Computed values

- the reaction CH3C(CH2)CC(CH2)CH3* + O* → CH3C(CH)CC(CH2)CH3* + OH* on Ru(10-11): harmonic transition-state theory on RPBE//rev-vdW-DF2 log10 of the forward rate constant in site⁻¹ s⁻¹ at 200 °C and unit coverages 1.4, log10 of the forward rate constant in site⁻¹ s⁻¹ at 300 °C and unit coverages 3.5, log10 of the forward rate constant in site⁻¹ s⁻¹ at 400 °C and unit coverages 5.0, 300 °C reverse rate constant per site at unit coverages, log10(k/s⁻¹) 4.8
- SiH2N(CH3)2* → SiHN(CH3)2* + H* on the Si-terminated Mo5Si3(110) surface: harmonic transition-state theory on r²SCAN+rVV10//rev-vdW-DF2 (remark: the same calculation in rev-vdW-DF2 missed its lab check on barriers; the barrier may be too low, as DFT didn't follow the whole path) log10 k_fwd (s⁻¹) at 200 °C 6.4, log10 k_fwd (s⁻¹) at 300 °C 7.6, log10 k_fwd (s⁻¹) at 400 °C 8.4, 300 °C reverse rate constant per site at unit coverages, log10(k/s⁻¹) 5.2